DFT results

Compound & Symmetry & Theory & Remark & Computed E$_{g}$ [eV] \\
\hline
C11H19NO6 & P21 & r²SCAN+rVV10 & - & 5.31 \\
C14H16N6O2 & Cc & HSE06 & - & 3.57 \\
HfTi$_{6}$In & Amm2 & r2SCAN & - & 0.00 \\
Ho7Au2Te2 & C2/m & r2SCAN & 4f levels left out & 0.00 \\